Computed values

* hexagonal RuSe2Zr6 (P-62m, No. 189): r2SCAN L* value 80, CIE 1976 a* coordinate 1, CIELAB b* 2, metric chroma C*ab 3
* triclinic C4H5ON2Br (P-1, No. 2): r²SCAN+rVV10 second-order elastic constant C45 -0.3 GPa, second-order elastic constant C46 2.2 GPa, second-order elastic constant C56 -2.0 GPa
* Ag5Au5Zn2 (C2/m): r2SCAN second-order elastic constant C11 144 GPa, second-order elastic constant C12 102 GPa, second-order elastic constant C13 117 GPa, second-order elastic constant C22 142 GPa, second-order elastic constant C23 116 GPa, second-order elastic constant C33 135 GPa
* CsLiLa2O4 (Cmcm): r2SCAN V/N 18 Å³ per atom
* orthorhombic GeHgS (Pmmn, No. 59): r²SCAN+rVV10 real part of the dielectric function at 633 nm 23, imaginary permittivity ε″ at 633 nm 21
* Zr4CoBi (P21/m): r2SCAN per-atom electron population of the occupied Bi(6p) states 3.7, bismuth 6p band centre (filled states only, Fermi level at zero) -3.30 eV
* orthorhombic BaO6Ti4 (Pmm2, No. 25): r²SCAN+U per-atom electron population of the occupied Ba(5p) states 5.9, normalized first moment of the occupied Ba 5p projected density of states about the VBM -12.91 eV, per-atom electron population of the occupied Ti(3d) states 2.3, normalized first moment of the occupied Ti 3d projected density of states about the VBM -3.25 eV, per-atom electron population of the occupied O(2p) states 5.0, normalized first moment of the occupied O 2p projected density of states about the VBM -4.99 eV
* orthorhombic Cu2Pt5Sn (Pbam, No. 55): r2SCAN C_abs/V of a small sphere in water (400–700 nm) 17 μm²/μm³, C_abs/V of a small sphere in water (700–1350 nm) 3.3 μm²/μm³